Simulation summary

C<sub>6</sub>H<sub>8</sub>N<sub>2</sub>O<sub>6</sub> (#15) by r2SCAN+SOC → VB spin splitting 0.00 meV, valence-band spin-splitting coefficient α 0.00 eV Å, spin-orbit-induced spin splitting in the conduction band 0.00 meV, linear spin-splitting coefficient of the conduction band 0.00 eV Å